* KYTe2 (space group R-3m, rhombohedral), Sb on the Te site (Sb_Te), 1 of 14 replaced: revTPSS calculated widest gap near the Fermi level 1.169 eV, calculated gap between filled and empty levels 0.000 eV
* Al4CO4 (space group Cmc21): DFT (LDA) calculated widest gap near the Fermi level 3.757 eV, calculated gap between filled and empty levels 3.757 eV
* NaAgGa2S4 (space group I-4, tetragonal), neutral Ag-on-Ga antisite (Ag_Ga) (site 1 of 2), 32-atom simulation cell: DFT-PBEsol calculated widest gap near the Fermi level 1.319 eV, calculated gap between filled and empty levels 0.000 eV
* Cu2ZnSnSe4 (space group I-42m), Zr substituting for Sn, 1 in 5: DFT-HSE06 calculated widest gap near the Fermi level 1.005 eV, calculated gap between filled and empty levels 1.005 eV [lab value: undoped Cu2ZnSnSe4 (tetragonal, I-4): band gap = 1.0 eV]
* B-divanadium pentoxide, Re on the vanadium site (Re_V), 1 of 8 replaced: PBE0-1/3 (remark: doubtful: the cell isn't fully relaxed) calculated widest gap near the Fermi level 3.890 eV, calculated gap between filled and empty levels 3.890 eV, net spin moment of the cell 2 μB, largest spin moment on one atom 0.778 μB [lab value: undoped V2O5 (Pmmn): band gap = 2.35 eV]
* Ga2O3 (gallium sesquioxide) (space group R3m, rhombohedral), neutral O vacancy (V_O) (site 3 of 3), 35-atom simulation cell: DFT-HSE06 calculated widest gap near the Fermi level 2.267 eV, calculated gap between filled and empty levels 1.798 eV [lab value: undoped Ga2O3 (β, C2/m): band gap = 4.8 eV (298 K)]
* Li3ScB2O6 (space group P2_1/c, monoclinic), Al on the B site (Al_B), 1 of 8 replaced: GAM calculated widest gap near the Fermi level 4.704 eV, calculated gap between filled and empty levels 4.704 eV
* MgPb3Sn2Te6 (space group P-1, triclinic): DFT-r2SCAN calculated widest gap near the Fermi level 0.774 eV, calculated gap between filled and empty levels 0.774 eV
* wurtzite ZnO (space group P63mc), Se substituting for O, 1 in 24: DFT-HSE06 calculated widest gap near the Fermi level 2.230 eV, calculated gap between filled and empty levels 2.230 eV [lab value: undoped ZnO (P63mc): band gap = 3.34 eV]
* wurtz-stannite MgCu2SiSe4: AM05 calculated widest gap near the Fermi level 1.060 eV, calculated gap between filled and empty levels 1.060 eV
* LaYTl2S4 (space group P2/m, monoclinic), As on the S site (As_S) (next to 2 La, 3 Tl and 1 Y), 1 of 16 replaced: DFT-HSE06 (remark: doubtful: the moment doesn't fit the electron count, so bands are partly filled on this k-mesh) calculated widest gap near the Fermi level 1.648 eV, calculated gap between filled and empty levels 0.000 eV, net spin moment of the cell 0.751 μB, largest spin moment on one atom 0.326 μB
* CdHgZn2Se4 (space group P-42m), neutral Cd interstitial, 32-atom cell: DFT-PBEsol calculated widest gap near the Fermi level 0.517 eV, calculated gap between filled and empty levels 0.517 eV
* HfZr2TiS8, two-dimensional crystal: HSE12 calculated widest gap near the Fermi level 1.973 eV, calculated gap between filled and empty levels 1.973 eV
* Cd4ZnS4Se (space group Cm, monoclinic), neutral S vacancy (V_S) (site 3 of 4), 30-atom simulation cell: DFT-HSE06 calculated widest gap near the Fermi level 1.937 eV, calculated gap between filled and empty levels 1.937 eV
* β-potassium silyl (space group Pnma, orthorhombic), Ga on the Si site (Ga_Si), 1 of 8 replaced: HISS calculated widest gap near the Fermi level 1.643 eV, calculated gap between filled and empty levels 1.643 eV, net spin moment of the cell 1 μB, largest spin moment on one atom 0.048 μB
* double perovskite Ba2MgTeO6: DFT-HSE06 calculated widest gap near the Fermi level 3.865 eV, calculated gap between filled and empty levels 3.865 eV